First-principles data

WC-type ruthenium monoboride, spin-orbit: if heavy by DFT (r2SCAN) => electron-phonon-coupling-weighted log-average phonon energy 34.8 meV, r2SCAN λ⟨ω²⟩ with spin-orbit correction where applied 446 meV²
Hf2ZrTiN4 (space group R-3m, #166) by DFT-PBEsol => electron-phonon-coupling-weighted log-average phonon energy 29.4 meV, London magnetic penetration depth of the defect-free crystal 38 nm, clean-limit coherence length 84 nm, superconducting gap variation over the Fermi surface 39 %, λ × mean-squared phonon energy 1061 meV²
ScHf5C6 (space group P4/mmm) by DFT (r2SCAN) => electron-phonon-coupling-weighted log-average phonon energy 39.2 meV, λ⟨ω²⟩ (r2SCAN) 553 meV²
B4CN2 (space group Imma, #74) by DFT (r2SCAN) => electron-phonon-coupling-weighted log-average phonon energy 78.2 meV, λ⟨ω²⟩ (r2SCAN) 2411 meV²